Simulation summary

isolated Sn adatom on the clean, W-terminated WC(0001) surface; r2SCAN+rVV10; nearest W neighbor distance in the transition-state geometry of the most favorable hop 2.73 Å; adatom height at the transition state of the easiest hop, relative to the clean surface's outermost atom 2.37 Å; q_Bader at the saddle point of the easiest hop 0.03 e; absolute Hirshfeld spin moment of the adatom at the saddle point of the easiest hop 0.35 Bohr magnetons